Computed values

[r²SCAN+rVV10] amorphous H46B35C14Si5 (1.789 g/cm3) (remark: a learned potential made the glass): Young's modulus = 110 GPa, mean coordination = 5.11, mean bond length = 1.764 Å, formation energy = 0.0566 eV/atom, pressure = 8.1 GPa
[r²SCAN with HSE06's shift] amorphous Hf42Ti35La18Si5 oxide (remark: a learned potential made the glass): calculated Tauc gap = 4.39 eV, refractive index at 633 nm = 2.136
[r²SCAN with HSE06's shift] amorphous Si0.95B0.05O1.44N0.36 (remark: a learned potential made the glass): calculated Tauc gap = 5.91 eV, refractive index at 633 nm = 1.547
[r²SCAN with HSE06's shift] amorphous (Ta2O5)0.495(La2O3)0.162(Nb2O5)0.144(HfO2)0.198 (remark: a learned potential made the glass): calculated Tauc gap = 4.58 eV, refractive index at 633 nm = 2.100
[r²SCAN with HSE06's shift] amorphous Si78B22 oxynitride with 16% N (remark: a learned potential made the glass): calculated Tauc gap = 5.73 eV, refractive index at 633 nm = 1.555
[r²SCAN+rVV10] amorphous Mg0.5Si0.5O1.19N0.21 (remark: a learned potential made the glass): density = 2.847 g/cm³, Young's modulus = 115 GPa, mean coordination of the cations = 4.41, mean bond length = 1.869 Å, formation energy = -2.70 eV/atom
[r²SCAN with HSE06's shift] amorphous Ge21Te70Se9 (remark: a learned potential made the glass): refractive index at 1550 nm = 4.238
[r²SCAN+rVV10] amorphous (SiO2)0.726(Al2O3)0.274 (remark: a learned potential made the glass): density = 2.494 g/cm³, Young's modulus = 84.6 GPa, mean coordination of the cations = 4.11, mean bond length = 1.693 Å, formation energy = -3.02 eV/atom